Simulation summary

monoclinic Ni2AgAu [P2/m] by DFT-LDA → ΔE_f 0.21 eV per atom
rhombohedral scandium sesquiselenide [R-3m] by DFT-LDA → m_h* (harmonic average over directions) 0.619 m₀, G_H 23.81 GPa, modulus of elasticity (Hill average) 59.62 GPa, elastic modulus C11 107.5 GPa, elastic modulus C12 26.57 GPa
orthorhombic TiAgB [Cmcm], (100) biaxial strain, ε = +2.4% by MACE-MPA-0 (machine-learned potential) → volume 13.3 Å3/atom
monoclinic Pb6S5 [C2/m] by HSE06 hybrid DFT → ΔE_f -0.42 eV per atom